Calculated properties

Formula	Case	Theory	Remark	E_mix (reference: VCrCl6 and VCrBr6 sheets of the same type) [meV per atom]
VCrBr5Cl	sheet	MACE-MPA-0 (machine-learned potential)	doubtful: the cell and its end members may not have kept one structure	-0.401